We ran DFT (LDA) on ZrSSe stacked AbC AcB on a ZrSe2 layer, its S side down and Se side up (S-Zr-Se) (stacking listed bottom to top, anions in uppercase, layers strained to a common in-plane lattice constant) (remark: not checked against measurements; rough, as the gap is nearly or fully closed) and found that its distance from the top atomic plane of the lower layer to the bottom atomic plane of the upper layer is 2.885 Å, its potential step ΔV (upper minus lower vacuum) is 3.9 mV, its interlayer shear mode of rigid layers is 13.7 cm⁻¹ and its ω_LBM (rigid layers) is 34.8 cm⁻¹.
We ran rev-vdW-DF2 on a parallel bilayer of MgBr2 on GaSe in AbbA BcA stacking (sites lettered from the bottom, anions in capitals, strained to a common lattice) (remark: not checked against measurements; sensitive to the choice of valence shells) and found that its distance from the top atomic plane of the lower layer to the bottom atomic plane of the upper layer is 3.289 Å.
When bilayer ZnBr2 in the CdI2 structure, parallel, AbC AbC stacked (stacking listed bottom to top, anions in uppercase) is calculated with rev-vdW-DF2 (remark: not checked against measurements; sensitive to the choice of valence shells), the distance from the top atomic plane of the lower layer to the bottom atomic plane of the upper layer is 3.248 Å.
When H-MoSTe (Te/Mo/S, bottom to top) atop monolayer MoSe2, AbA BcB stacking (stacking listed bottom to top, anions in uppercase, layers strained to a common in-plane lattice constant) is calculated with r2SCAN+rVV10 (remark: not checked against measurements), the distance from the top atomic plane of the lower layer to the bottom atomic plane of the upper layer is 3.504 Å, the potential step ΔV (upper minus lower vacuum) is -1431.1 mV, the interlayer shear mode of rigid layers is 14.3 cm⁻¹, the ω_LBM (rigid layers) is 27.6 cm⁻¹ and the electron transfer between the layers (positive when the upper layer gains electrons) is -3.59 ×10¹² cm⁻².
We ran DFT (LDA) on PtSSe stacked AbC AcB on a SnS2 layer, its Se side down and S side up (Se-Pt-S) (stacking listed bottom to top, anions in uppercase, layers strained to a common in-plane lattice constant) (remark: not checked against measurements) and found that its distance from the top atomic plane of the lower layer to the bottom atomic plane of the upper layer is 2.835 Å, its potential step ΔV (upper minus lower vacuum) is -573.0 mV, its interlayer shear mode of rigid layers is 19.6 cm⁻¹ and its ω_LBM (rigid layers) is 32.2 cm⁻¹.
We ran optB86b-vdW on a bilayer of BiTeBr (Br-Bi-Te from the bottom) on BiTeBr (Te-Bi-Br from the bottom) in AbC AcB stacking (sites lettered from the bottom, anions in capitals) (remark: not checked against measurements; sensitive to the choice of valence shells) and found that its distance from the top atomic plane of the lower layer to the bottom atomic plane of the upper layer is 2.951 Å.